ReAl5 [Amm2, No. 38] was studied in HSE06 hybrid DFT, where its highest zone-centre vibration of the computed cell equals 447.8 cm⁻¹.
Within r2SCAN meta-GGA, Sr3CaAu4P4 [C2/m, No. 12] is found to have a highest zone-centre vibration of the computed cell of 307.9 cm⁻¹ and an energy of mixing from SrAuP and CaAuP in the P63/mmc structure of 5.080 meV/atom.
Within MACE-MPA-0 (machine-learned potential), Co2PdPt [P4/mmm] is found to have a highest zone-centre vibration of the computed cell of 226.0 cm⁻¹.
LiFeF4 [Cmmm, No. 65] (+1.6% uniaxial deformation along [100]) was studied in r2SCAN meta-GGA, where its highest zone-centre vibration of the computed cell equals 532.1 cm⁻¹, its largest spin moment on one atom equals 4.122 μB, its energy relative to the unstrained cell equals 1.419 meV/atom and its uniaxial stress, positive in tension equals 2.574 GPa.
Au2HgSiSe4 [I-42m, No. 121] was studied in PET-OMat-S (machine-learned potential), where its highest zone-centre vibration of the computed cell equals 361.0 cm⁻¹.
Within r2SCAN meta-GGA, Cs2Ca2SbAs [P4mm, No. 99] is found to have a highest zone-centre vibration of the computed cell of 235.4 cm⁻¹.
Ta3NbCo4Si4 [P-43m, No. 215] was studied in HSE06 hybrid DFT, where its highest zone-centre vibration of the computed cell equals 389.5 cm⁻¹ and its energy of mixing from NbCoSi and TaCoSi in the F-43m structure equals -0.250 meV/atom.
Si6GeC5 [P31m] was studied in HSE06 hybrid DFT, where its highest zone-centre vibration of the computed cell equals 828.2 cm⁻¹ and its energy of mixing from SiC and SiGe in the P63mc structure equals 231.7 meV/atom.
NiPt3 [R-3m, No. 166] was studied in MACE-MPA-0 (machine-learned potential), where its highest zone-centre vibration of the computed cell equals 195.7 cm⁻¹.
Within r2SCAN meta-GGA, Al4S4TeSe [Imm2, No. 44] is found to have a highest zone-centre vibration of the computed cell of 493.7 cm⁻¹ and an energy of mixing from Al2S2Se and Al2S2Te in the I41md structure of 1.436 meV/atom.
Within r2SCAN meta-GGA, Rb2PdCd2Cl8 [C2/m] is found to have a highest zone-centre vibration of the computed cell of 335.8 cm⁻¹.
Be3ZnTe4 [P-43m, No. 215] was studied in DFT (PBEsol), where its highest zone-centre vibration of the computed cell equals 503.6 cm⁻¹ and its energy of mixing from ZnTe and BeTe in the F-43m structure equals 15.74 meV/atom.
Ga8Sb5As3 [I-4m2, No. 119] was studied in DFT (PBEsol), where its highest zone-centre vibration of the computed cell equals 237.4 cm⁻¹ and its energy of mixing from GaAs and GaSb in the F-43m structure equals 29.02 meV/atom.
MnO [Cmc21, No. 36] was studied in DFT (PBEsol), where its highest zone-centre vibration of the computed cell equals 496.8 cm⁻¹ and its largest spin moment on one atom equals 3.713 μB. When MnO (Fm-3m) is measured, the ordered moment is 5 μB (for Mn, neutron diffraction).
Ba2IBr3 [P-4m2, No. 115] was studied in HSE06+D3, where its highest zone-centre vibration of the computed cell equals 110.3 cm⁻¹ and its energy of mixing from BaI2 and BaBr2 in the Fm-3m structure equals 18.59 meV/atom.
Within DFT (PBEsol), Ba4ZrSnO8 [Cmmm, No. 65] is found to have a highest zone-centre vibration of the computed cell of 745.1 cm⁻¹, a hole mass (harmonic mean over directions) of 2.037 m_e, a shear modulus (Hill average) of 57.67 GPa, a Young's modulus (Hill average) of 148.2 GPa, a Poisson's ratio (Hill average) of 0.284 and a longitudinal speed of sound in a polycrystal of 5.464 km/s.
Within DFT (PBEsol), Ta2O5 [Pmmn, No. 59] (+0.8% biaxial strain parallel to (100)) is found to have a highest zone-centre vibration of the computed cell of 972.9 cm⁻¹, an energy relative to the unstrained cell of 2.014 meV/atom and a mean in-plane stress, positive in tension of 2.821 GPa.
Mg3NiO4 [Pm-3m, No. 221] (-3% uniaxial deformation along [110]) was studied in rigid-ion Morse (force field), where its highest zone-centre vibration of the computed cell equals 719.9 cm⁻¹, its energy relative to the unstrained cell equals 7.490 meV/atom and its uniaxial stress, positive in tension equals -8.633 GPa.
Sr4PtAu [P-1, No. 2] was studied in MACE-MPA-0 (machine-learned potential), where its highest zone-centre vibration of the computed cell equals 119.5 cm⁻¹.
Within HSE06 hybrid DFT, Al4Ga4P3As4Sb [Pm, No. 6] is found to have a highest zone-centre vibration of the computed cell of 439.8 cm⁻¹ and an energy of mixing from Ga8P3As4Sb and Al8P3As4Sb in the Pm structure of 3.178 meV/atom.
Within r2SCAN+D3(BJ), Tl4H4Te3Se [P1, No. 1] is found to have a highest zone-centre vibration of the computed cell of 4328 cm⁻¹.
Pb2SnSTe2 [Imm2, No. 44] was studied in r2SCAN meta-GGA, where its highest zone-centre vibration of the computed cell equals 167.6 cm⁻¹.
Within EAM (force field), CoPt3Al4 [R3, No. 146] is found to have a highest zone-centre vibration of the computed cell of 323.7 cm⁻¹ and an energy of mixing from PtAl and CoAl in the P213 structure of -12.89 meV/atom.
Within PET-OMAD-S (machine-learned potential), AgAuAl2Se4 [I-4, No. 82] is found to have a highest zone-centre vibration of the computed cell of 342.2 cm⁻¹.
Within HSE06 hybrid DFT, Be2Hg4Te5Se [Cm, No. 8] is found to have a highest zone-centre vibration of the computed cell of 468.1 cm⁻¹ and an energy of mixing from BeHg2Te3 and BeHg2Se3 in the Cmc21 structure of 2.771 meV/atom.
Mg4SiGeO8 [I-4, No. 82] was studied in r2SCAN+D3(BJ)-ATM, where its highest zone-centre vibration of the computed cell equals 914.0 cm⁻¹ and its energy of mixing from Mg2SiO4 and Mg2GeO4 in the I-42d structure equals 5.831 meV/atom.
Be4Se3O [P-43m, No. 215] was studied in SevenNet-0 (machine-learned potential), where its highest zone-centre vibration of the computed cell equals 597.5 cm⁻¹ and its energy of mixing from BeSe and BeO in the F-43m structure equals 270.0 meV/atom.
Within DFT (PBEsol), Ba2CuO2Cl [R-3m, No. 166] is found to have a highest zone-centre vibration of the computed cell of 645.3 cm⁻¹.
ZnSiAsP [I212121] was studied in r2SCAN meta-GGA, where its highest zone-centre vibration of the computed cell equals 463.6 cm⁻¹ and its energy of mixing from ZnSiP2 and ZnSiAs2 in the I-42d structure equals 7.988 meV/atom.
SiO2 [Pnma, No. 62] was studied in r2SCAN meta-GGA, where its highest zone-centre vibration of the computed cell equals 1214 cm⁻¹.
Be2CdSe3 [Cc] was studied in HSE06 hybrid DFT, where its highest zone-centre vibration of the computed cell equals 516.8 cm⁻¹.
CaHfBi2 [C2/m, No. 12] was studied in PET-OMAD-S (machine-learned potential), where its highest zone-centre vibration of the computed cell equals 175.8 cm⁻¹.